| Crystal | Symmetry | Theory | Result |
|---|---|---|---|
| U3BN | Cmcm, No. 63 | r2SCAN+rVV10 | volume 16.8 Å³/atom |
| Nd2SiSe | I41/amd, No. 141 | r2SCAN+rVV10 | formation energy -1.53 eV/atom |